## Cu3TeS2 (Imm2)
DFT (r2SCAN) results
density: 5.44 g/cm³
energy above competing phases: 19 meV/atom
cohesive energy: 3.52 eV/atom
states at Fermi level: 0.82 per eV per atom

## Re8OsIr (Amm2)
DFT (r2SCAN) results
density: 21.38 g/cm³
energy above competing phases: 27 meV/atom
cohesive energy: 7.65 eV/atom
states at Fermi level: 0.73 per eV per atom

## SnGa3NaP4 (P3m1)
r²SCAN+rVV10 results
density: 4.06 g/cm³
energy above competing phases: 21 meV/atom
cohesive energy: 3.55 eV/atom

## Be2ZnSe3 (Imm2)
r²SCAN+rVV10 results
density: 4.74 g/cm³
energy above competing phases: 13 meV/atom
cohesive energy: 3.82 eV/atom

## Mo4O11F (Pc)
r²SCAN+U results
density: 4.45 g/cm³
energy above competing phases: 4 meV/atom

## Cu3GaS4 (I-42m)
DFT (r2SCAN) results
density: 4.50 g/cm³
energy above competing phases: 0 meV/atom
cohesive energy: 3.80 eV/atom
states at Fermi level: 0.73 per eV per atom

## TiSnO4 (Pmma)
r²SCAN+U results
density: 5.09 g/cm³

## Al2Be2O5 (P222_1)
DFT (r2SCAN) results
density: 1.53 g/cm³
cohesive energy: 5.98 eV/atom

## Ga2ZnSiAs4 (I-42m)
DFT (r2SCAN) results
density: 5.00 g/cm³
energy above competing phases: 1 meV/atom
cohesive energy: 3.27 eV/atom

## AlCoSi6 (R-3)
DFT (r2SCAN) results
density: 3.51 g/cm³
energy above competing phases: 152 meV/atom
cohesive energy: 4.55 eV/atom

## C40 CrSi2 (P6_222)
DFT (r2SCAN) results
density: 5.17 g/cm³
energy above competing phases: 21 meV/atom
cohesive energy: 4.52 eV/atom
expt.: density = 4.95 g/cm³ (300 K, bulk sample)

## CuPt-ordered Ga2AsP
DFT (r2SCAN) results
density: 4.74 g/cm³
energy above competing phases: 10 meV/atom
cohesive energy: 3.46 eV/atom

## SnTh2GeTe2 (P4/nmm)
DFT (r2SCAN) results
density: 8.76 g/cm³
energy above competing phases: 25 meV/atom
cohesive energy: 5.04 eV/atom
states at Fermi level: 0.21 per eV per atom

## Ag2SiO3 (P2_1/c)
DFT (r2SCAN) results
density: 5.96 g/cm³
energy above competing phases: 24 meV/atom
cohesive energy: 4.72 eV/atom
expt.: Ag2SiO3 (orthorhombic, P212121): density = 6070 kg/m³

## Fe3MnO5 (Cmcm)
r²SCAN+U results
density: 5.45 g/cm³
energy above competing phases: 52 meV/atom

## Fe2AlS4 (Fd-3m)
DFT (r2SCAN) results
density: 3.48 g/cm³
energy above competing phases: 75 meV/atom
cohesive energy: 4.27 eV/atom
states at Fermi level: 0.66 per eV per atom

## SrCaO4 (C2/m)
r²SCAN+rVV10 results
density: 3.86 g/cm³
energy above competing phases: 40 meV/atom
cohesive energy: 4.75 eV/atom

## MgCaBaTe3 (Cmcm)
DFT (r2SCAN) results
density: 4.63 g/cm³
energy above competing phases: 30 meV/atom
cohesive energy: 3.78 eV/atom

## Rb3C6F2 (R-3m)
DFT (r2SCAN) results
density: 3.30 g/cm³
energy above competing phases: 23 meV/atom
cohesive energy: 5.57 eV/atom
states at Fermi level: 0.19 per eV per atom

## MnCaO3 (R-3)
r²SCAN+U results
density: 4.12 g/cm³
energy above competing phases: 52 meV/atom

## RbPt2Cd3 (Cmcm)
DFT (r2SCAN) results
density: 9.17 g/cm³
energy above competing phases: -35 meV/atom
cohesive energy: 2.90 eV/atom
states at Fermi level: 0.30 per eV per atom

## Hf2SiAsTe2 (P-4m2)
DFT (r2SCAN) results
density: 8.30 g/cm³
energy above competing phases: 52 meV/atom
cohesive energy: 4.96 eV/atom
states at Fermi level: 0.21 per eV per atom

## VMg3O2N2 (R-3m)
DFT (r2SCAN) results
density: 4.15 g/cm³
energy above competing phases: 19 meV/atom
cohesive energy: 5.21 eV/atom
states at Fermi level: 0.09 per eV per atom

## SnPtSe (Pca2_1)
DFT (r2SCAN) results
density: 10.35 g/cm³
energy above competing phases: -99 meV/atom
cohesive energy: 4.46 eV/atom